compound, system, method, remark, result
ZB GaAs, "nitrogen interstitial defect, charge 0, spin 1/2, about C2v symmetry, nucleus: Ga with 4 As at 2.46 to 2.49 Å, 6.28 Å from the atom with the most spin, mean of 2 alike", DD-PBE0 on HSE06 geometries, the isotropic part lacks core polarization, isotropic ⁶⁹Ga hyperfine coupling a 29.6 MHz; axial ⁶⁹Ga hyperfine coupling b (A∥ = a + 2b) 2.24 MHz
wurtzite AlN with Ca on 16.7% of the cation sites and Ge on 16.7% of the cation sites, "stress-free, one quasi-random Al32Ca8Ge8N48 cell", HSE06, -, static permittivity perpendicular to c (at fixed strain) 9.03; static permittivity along c (at fixed strain) 10.43
the gas-phase reaction MoCl5 + SiH4 → MoHCl4 + SiH3Cl, -, ωB97M(2)//PBE0-D3(BJ), not checked against measurements, "activation enthalpy at 298 K (one step, from separated reactants) 54.6 kJ/mol"
gas-phase dissociative ionization e⁻ + MnCp2 → MnCp⁺ + Cp + 2 e⁻, -, B2GP-PLYP-D3(BJ)//ωB97X-D3(BJ), not checked against measurements; a ground state's spin is unsure, thermochemical threshold energy at 0 K 9.52 eV
gaseous CCl2BrI, name: bromodichloroiodomethane, ωB97M-V//ωB97X-D3(BJ), -, root-mean-square radius of the extra electron's orbital in the relaxed anion 2.2 Å
gaseous Ru(CO)2⁺, "doublet, cation of: dicarbonylruthenium", ωB97X-D3(BJ), -, zero-point energy 0.454 eV; lowest harmonic wavenumber 110 cm-1; highest harmonic wavenumber 2263 cm-1
gas-phase reaction AlH2(NH2) → AlH + NH3, -, ωB97M-V//PBE0-D3(BJ), not checked against measurements; the program warned about an electronic state, activation enthalpy at 298 K (one step) 301.4 kJ/mol; Gibbs energy of activation at 298 K and 1 bar (one step) 298 kJ/mol; Gibbs energy of activation at 500 K and 1 bar (one step) 297 kJ/mol; Gibbs energy of activation at 700 K and 1 bar (one step) 296 kJ/mol
the gas-phase dissociative ionization e⁻ + YCl3 → YCl2 + Cl⁺ + 2 e⁻, -, CCSD(T)//ωB97X-D3(BJ), not checked against measurements, thermochemical threshold energy at 0 K 18.20 eV
gaseous TaCl4(OEt), name: tetrachloro(ethoxo)tantalum, PBE0-D3(BJ)//ωB97X-D3(BJ), not checked against measurements, vertical ionization energy 10.37 eV; adiabatic ionization energy 9.54 eV; vertical electron affinity 1.76 eV; adiabatic electron affinity 2.01 eV; anion vertical detachment energy 2.34 eV
a-InGaZnO (In:Ga:Zn = 1:3:6), "O atom (bonded to 4 Zn at 1.90 to 2.03 Å), sample 4, generated by quenching, no defect introduced", r2SCAN, such values missed their lab check; a learned potential made the glass, quadrupole coupling C_Q of ¹⁷O -2.45 MHz; field-gradient asymmetry η 0.65
interstitial B at the coincidence interface of RuAl(110) with N-terminated TiN(111), "one solute atom per 1.64 nm², matched at 13:21 surface cells, rotated by 11.3°, TiN strained by 1.7% and -1.2%", r2SCAN, "this method missed its lab check; an idealized interface, with no sites tried inside the TiN; the host has moments that may be an artifact", Rice-Wang change in the work of separation per solute atom (negative if embrittling) (solute on the TiN fracture surface) -1.95 eV; change in the work of separation per area (solute on the TiN fracture surface) -0.19 J/m²
Ni(MeCp)2 adsorbed on bare Cu(111), "coverage 1.14 × 10¹⁴ cm⁻², molecular state", r2SCAN+rVV10, -, deformation energy of the surface 0.03 eV; deformation energy of the adsorbate 0.07 eV; interaction energy of the deformed adsorbate and surface -1.19 eV; nonlocal dispersion term of the adsorption energy -0.67 eV
amorphous InGaZnO4 generated with a cooling rate of 270 K/ps, "O atom (bonded to 1 In, 1 Ga and 2 Zn; 2.97 Å from the defect) at an O vacancy holding two H (charge 0; as two H on metals; the missing O was bonded to 1 In, 1 Ga and 2 Zn; nearest metals Ga at 1.9 Å, Zn at 2.1 Å, Zn at 3.1 Å, In at 3.3 Å and In at 3.4 Å)", LAK on r2SCAN geometries, "such values missed their lab check; a learned potential made the glass; includes a lasting rearrangement of the glass; the sign means little, as η is near 1", quadrupole coupling C_Q of ¹⁷O 3.50 MHz
argutite (GeO2), "nitrogen on the oxygen site, neutral charge state, 1 unpaired electron, defect concentration 1 × 10²⁰ cm⁻³, T = 300 K, RTA", HSE06 (partly with r2SCAN force constants) + T-matrix and Boltzmann transport, the same calculation in r2SCAN missed its lab check; leaves out scattering by the defect's spin or reorientation, phonon frequency (below which 50% of the heat is carried) 4.0 THz; phonon mean free path (below which 50% of the heat is carried) 70 nm
the gas-phase dissociative ionization e⁻ + TiCl4(NCMe) → TiCl4 + MeCN⁺ + 2 e⁻, NCMe: acetonitrile, B2GP-PLYP-D3(BJ)//ωB97X-D3(BJ), not checked against measurements, thermochemical threshold energy at 0 K 12.48 eV
one Ru atom on free-standing graphene with a six-atom hole (one ring) whose 6 rim atoms each carry one H, -, r2SCAN+rVV10, not checked against measurements; a lower path may be missing; an electronic state is unsure; a trap on the path costs more to leave, barrier to pass through the sheet from where it lands 0.91 eV
amorphous InGaO_x (In/Ga = 3/1), "In atom (bonded to 6 O; 3.96 Å from the defect) at an O vacancy (charge +2; the missing O was bonded to 2 In and 1 Ga; nearest metals In at 2.1 Å, Ga at 2.4 Å, In at 2.8 Å, In at 3.1 Å and In at 3.5 Å)", LAK on r2SCAN geometries, "such values missed their lab check, which had only other elements; a learned potential made the glass; includes a lasting rearrangement of the glass", quadrupole coupling C_Q of ¹¹⁵In -149 MHz
the aqueous reaction H2O2 + SiH(SiH3)3 → Si(OOH)(SiH3)3 + H2, "undissociated molecules at 1 mol/L in pure water, no explicit solvent", PBE0-D3(BJ)/SMD//B3LYP-D4, checked against only a few measurements, Gibbs energy of reaction at 25 °C -11.9 kJ/mol
clean W(110), "reaction AlMe2(OiPr) → AlC4H10O* + CH3* (AlMe2(OiPr) = isopropoxodimethylaluminium) at a full inhibitor layer of (dimethylamino)trimethylsilane (bound by SiMe3(NMe2) → SiC5H14N* + ½ H2; 2.0 per nm²), less one molecule per cell,, in-plane cell area 1.48 nm², pressure of the gas 10 Pa", transition-state theory on r2SCAN+rVV10, "not checked against measurements; from a constrained structure, not a true saddle; with estimated vibrations", "Arrhenius activation energy of the reaction from the adsorbed state (250 °C) 0.01 eV; log10 of the prefactor of the reaction from the adsorbed state in s⁻¹ (250 °C) 13.1; log10 of the rate constant of the reaction from the adsorbed state in s⁻¹ (250 °C) 13.0; log10 of the reverse rate constant in s⁻¹ (250 °C) 11.2; log10 of the forward rate per site in s⁻¹, ignoring the reverse reaction (250 °C) 4.3"
neutral Si atom interacting with a neutral Ni atom in vacuum, "pair energy minus the sum of the isolated-atom energies, lowest state found", scalar-relativistic r2SCAN, not checked against measurements, interaction energy (0.2 Å apart) 7484.0 eV; interaction energy (0.25 Å apart) 4746.2 eV; interaction energy (0.3 Å apart) 3096.0 eV; interaction energy (0.35 Å apart) 2096.6 eV; interaction energy (0.4 Å apart) 1461.4 eV; interaction energy (0.45 Å apart) 1045.9 eV
substitutional nitrogen impurity (N_O) in an amorphous oxide of In and Zn in the atomic ratio 1:1, "at an O site originally bonded to Zn at 1.96 Å, In at 2.09 Å, In at 2.14 Å, Zn at 2.22 Å, Fermi level at the conduction band minimum, against ½N2 and ½O2", HSE06 (relaxed in HSE06), "a learned potential made the glass; not checked against measurements, and a related check on crystals missed; one site in one model; includes a lasting rearrangement of the glass", formation energy (charge +1) 4.90 eV
reaction Al(CH3CH(CH2)CH3)3* + ScCp2Cl* → Al(CH3CH(CH2)CH3)3Cl* + ScCp2* on Al/Sc-terminated Al3Sc(111), -, r2SCAN+rVV10//rev-vdW-DF2, "the same calculation in rev-vdW-DF2 missed its lab check; the path may rise further; only an estimate, as no saddle converged", activation barrier from the separately adsorbed reactants 0.72 eV
gaseous Si(iBu)F3, name: trifluoro(isobutyl)silane, ωB97M-V//ωB97X-D3(BJ), -, C 2p share of the orbital emptied by vertical ionization 69 %; H 1s share of the orbital emptied by vertical ionization 13 %; F 2p share of the orbital emptied by vertical ionization 8 %; root-mean-square radius of the orbital emptied by vertical ionization 1.9 Å
Sn at the Cu(111)/Ta-terminated rock-salt TaN(111) coincidence interface, "most compressed Cu site, solute density 1/0.72 nm⁻², coincidence cell 13:9, twist 13.9°, ε(TaN) = -2.3%, -2.3%", r2SCAN, "not checked against measurements; an idealized interface, with no sites tried inside the TaN; the partner has distorted", segregation energy from a substitutional site in bulk Cu (negative if bound) 0.62 eV
bare Co(0001), "C atom (in C5MoO5; bonded to O and Mo, and to 3 Co of the surface; one of 2 alike) of reacted Mo(CO)6 (split into C5MoO5 (on Co) and CO (on Co)), coverage 1.19 per nm²", RPBE ΔSCF on r2SCAN+rVV10 geometries, not checked against measurements; other products may be lower, "core-level C 1s binding-energy shift (relative to C bonded to O and Mo in gaseous hexacarbonylmolybdenum, after adding the adsorbate-free surface's work function) -3.15 eV"
bare C54-TiSi2(001), "F atom (bonded to C; one of 3 alike) of intact adsorbed CF3COOH, coverage 0.64 per nm²", RPBE ΔSCF on r2SCAN+rVV10 geometries, "not checked against measurements; the thin slab distorts; the surface is metastable, as it has a lower form", "core-level F 1s binding-energy shift (relative to F bonded to C in gaseous CF3COOH, after adding the adsorbate-free surface's work function) -2.29 eV"
gas-phase reaction Cu(allyl)2 → Cu(allyl) + allyl, -, a collision-limit estimate on CCSD(T)//PBE0-D3(BJ), not checked against measurements; a large T1 diagnostic; the program warned about an electronic state, log10 of an upper bound on the high-pressure rate constant in s⁻¹ (200 °C) 1.4; log10 of an upper bound on the high-pressure rate constant in s⁻¹ (300 °C) 4.4; log10 of an upper bound on the high-pressure rate constant in s⁻¹ (400 °C) 6.5
gas-phase reaction CH3C(CH2)NC(CH3)NCCH2 → CH3C(CH2)NCCH3 + CH2CN, -, rev-vdW-DF2//PBE0-D3(BJ), not checked against measurements, reaction enthalpy at 298 K 240.9 kJ/mol
2×1-reconstructed Si(100) with both atoms of each dimer terminated by one Cl apiece, "reaction Cl* + Si2H6 → SiH3* + SiH3Cl, in-plane cell area 1.18 nm², pressure of the gas 10 Pa", transition-state theory on ωB97M-V//r2SCAN+rVV10, "r2SCAN+rVV10 missed its lab check on sticking probabilities; a higher saddle may lie on the way; a lower, reacted state exists; the saddle covers only part of the step; with estimated vibrations", log10 of the rate constant of the reaction from the adsorbed state in s⁻¹ (250 °C) -11.6
β-Si3N4(0001) with surface densities of 6.0 nm⁻² for NH2 and 6.0 nm⁻² for NH, "band of the Hf-N stretch of N bonded to two C and Hf (mixed with the torsion of CH3 bonded to N; one mode per cell) at the reacting site after the step N-H* + HfCp(NMe2)3 → N-Hf(C5H5)(NMe2)2* + HNMe2, 1.5 nm² surface cell", rev-vdW-DF2, the product may have lower forms, mean length of the stretching bonds 2.085 Å
wurtzite AlN, "germanium on the nitrogen site, spin state with total moment 2 μB for defect charge +1 and 1 μB for defect charge 0", r2SCAN + one-dimensional multiphonon theory with HSE06 coupling, "from an extrapolated curve; other routes probably dominate; depends on where the coupling is taken; such values missed their lab check badly, and real capture can be far faster", direct multiphonon capture cross-section at 300 K (hole capture at charge 0) 9.8e-20 cm²
transition state in the aqueous cleavage of the Zr-O bond of ZrF3-OZr(OH)3 (a cluster model of ZrO2) by acid hydrolysis with H3O⁺, "3 further explicit waters, etchant at 1 mol/L, hydrolysis; at this point: Zr-O breaks", B3LYP-D4/C-PCM, -, Zr-O distance (bond to the leaving group) 3.227 Å; magnitude of the imaginary frequency 138 cm-1